First-principles data

| formula | system | theory | remark | transition-state energy relative to the gas-phase reactant [eV] |
|---|---|---|---|---|
| reaction Mo(CH2CHCH2)Cp(CO)2* → MoCp(CO)2* + CH2CHCH2* on Mo(110) precovered with 1.1 (Cp) per nm² | 1.75 nm² cell | RPBE//rev-vdW-DF2 | the saddle has no imaginary mode on a rigid slab | -2.13 |